Calculated properties

At the r²SCAN+rVV10//rev-vdW-DF2 level, the surface step MoI* + H* → Mo* + HI* on the Mo(110) surface (remark: this method puts whole depositions too far uphill) shows a ΔrE for separately adsorbed species of 2.55 eV.
According to r²SCAN+rVV10, the reaction [C2H2N3]H* + Ru(EtCp)2 → [C2H2N3]Ru(EtCp)* + EtCpH (Ru(EtCp)2 = bis(ethylcyclopentadienyl)ruthenium) at a full inhibitor layer of 1,2,4-triazole (bound by triazole → C2H3N3*; 3.8 per nm²), less one molecule per cell, on bare Ru(0001) (1.57 nm² cell) (remark: not checked against measurements) has a ΔEr for forming the adsorbed products from the non-interacting reactants of 0.01 eV.